Simulation summary

Calculations on an In$_2$AlAs$_2$Sb(010) slab [Cm] (4.3 Å film) with hybrid DFT (HSE06) yield a surface energy per unit area of 0.43 J m-2.
Calculations on a RuNi$_2$Cu$_2$(10$\bar{1}$1) slab [R$\bar{3}$m] (4.4 Å film) with DFT (r2SCAN) yield a surface energy per unit area of 2.35 J m-2.
Calculations on the (11-20) surface of Ti4BiN2S [P-6m2] (8.0 Å film) with BEEF-vdW (remark: doubtful: it includes the strain energy of another functional's geometry) yield a surface energy per unit area of 1.35 J m-2.
With HSEsol, we obtain for a W$_2$MoCrN$_4$(11$\bar{2}$0) slab [P$\bar{6}$m2] (7.0 Å film) (remark: doubtful: it includes the strain energy of another functional's geometry) a surface energy per unit area of 2.63 J m-2.
With DFT (r2SCAN), we obtain for the (001) surface of Pt4Sn [Imma] (7.3 Å film) a surface energy per unit area of 1.75 J m-2.
Calculations on a Fe$_3$CoNi$_6$(010) slab [P2$_1$/m] (6.0 Å film) with hybrid DFT (HSE06) (remark: doubtful: it includes the strain energy of another functional's geometry) yield a surface energy per unit area of 1.82 J m-2.
With DFT (r2SCAN), we obtain for the (100) surface of Rb2UO4 [I4/mmm] (4.3 Å film) a surface energy per unit area of 0.55 J m-2.
With DFT-PBEsol, we obtain for a HfO$_2$(100) slab [Pmn2$_1$] (3.4 Å film) a surface energy per unit area of 1.32 J m-2.
Calculations on a La$_2$Ni$_2$Sn(100) slab [P4/mbm] (7.5 Å film) with DFT (r2SCAN) yield a surface energy per unit area of 1.12 J m-2.
With DFT-PBEsol, we obtain for a wolframite-type FeVO$_4$(001) slab (7.1 Å film) (remark: not the ground state) a surface energy per unit area of 1.07 J m-2.
With DFT (r2SCAN), we obtain for the (110) surface of IrCu8 [I4/mmm] (10.8 Å film) a surface energy per unit area of 1.72 J m-2.
Calculations on a Co$_8$Ga(001) slab [I4/mmm] (5.2 Å film) with hybrid DFT (HSE06) (remark: doubtful: it includes the strain energy of another functional's geometry) yield a surface energy per unit area of 1.62 J m-2.
Calculations on a MgLa$_2$Y(110) slab [P4mm] (10.4 Å film) with MS-B86bl (remark: doubtful: it includes the strain energy of another functional's geometry) yield a surface energy per unit area of 0.80 J m-2.
Calculations on a scheelite-type ScVO$_4$(001) slab (10.6 Å film) with SevenNet-0+D3(BJ) (machine-learned potential) yield a surface energy per unit area of 0.71 J m-2.
Calculations on a Sc$_3$As$_2$S(010) slab [Immm] (8.0 Å film) with DFT-PBEsol yield a surface energy per unit area of 0.74 J m-2.
With PET-MAD-S 1.6 (machine-learned potential), we obtain for an InSnSb(11$\bar{2}$0) slab [P6$_3$mc] (8.5 Å film) a surface energy per unit area of 0.41 J m-2.
Calculations on a KAuBr$_3$(100) slab [C2/m] (5.4 Å film) with r2SCAN+SOC (remark: doubtful: it includes the strain energy of another functional's geometry) yield a surface energy per unit area of 0.16 J m-2.
Calculations on a La$_4$N$_2$O(11$\bar{2}$0) slab [R$\bar{3}$m] (7.2 Å film) with hybrid DFT (HSE06) (remark: doubtful: it includes the strain energy of another functional's geometry) yield a surface energy per unit area of 0.88 J m-2.
Calculations on an OsTlO$_3$(10$\bar{1}$1) slab [R$\bar{3}$] (9.0 Å film) with SCAN+rVV10 (remark: doubtful: it includes the strain energy of another functional's geometry) yield a surface energy per unit area of 0.54 J m-2.
With BLYP+D3, we obtain for the (100) surface of HgZnSe2 [Pna21] (14.3 Å film) (remark: doubtful: it includes the strain energy of another functional's geometry) a surface energy per unit area of 0.50 J m-2.
Calculations on a Co$_4$Pt$_3$(001) slab [I4/mmm] (12.5 Å film) with DFT-PBEsol yield a surface energy per unit area of 2.00 J m-2.
Calculations on an ordered K$_{0.5}$Na$_{0.5}$GeAs(11$\bar{2}$0) slab [P3m1] (5.7 Å film) with DFT-PBEsol yield a surface energy per unit area of 0.39 J m-2.
Calculations on a MgLa$_2$N$_2$(101) slab [I4/mmm] (10.8 Å film) with DFT (r2SCAN) yield a surface energy per unit area of 1.12 J m-2.
Calculations on a Ni$_3$In$_4$(110) slab [C2/m] (11.6 Å film) with DFT (r2SCAN) yield a surface energy per unit area of 1.16 J m-2.